{"formula": "non-crystalline Al2O3 carrying 7.2 OH per nm² of surface", "case": "surface Al atom (bonded to 5 O, and to O of the adsorbate; 2.0 Å below the adsorbate-free surface's top heavy atom) beside intact adsorbed MeCHO, surface coverage 0.90 nm⁻²", "xc": "PBEsol ΔSCF on r2SCAN+rVV10 geometries", "remark": "one small patch, and a learned potential made the glass; the surface is metastable, as it has a lower form; at best metastable, as a reacted form is lower", "ΔEB(Al 2p3/2) relative to the substrate line [eV]": 0.64}